Calculated properties

Calculations on Pb3STe3Zn (Amm2, No. 38) with GLLB-SC yield a theoretical band gap of 1.5 eV.

With sX-LDA, we obtain for ordered Sc0.5In0.5N (P-4m2, No. 115) (+1.5% [001] uniaxial strain, lateral dimensions fixed) a theoretical band gap of 1.8 eV.

With HSE06+D3(BJ), we obtain for HfSn2Te6 (P-3m1, No. 164) (+1% isotropic strain within the (0001) plane) a theoretical band gap of 0.0 eV.

Calculations on Al4AuCu3 (P4/mmm, No. 123) (same cell size and shape as Rh3AuAl4) with HSE06 yield a theoretical band gap of 0.0 eV.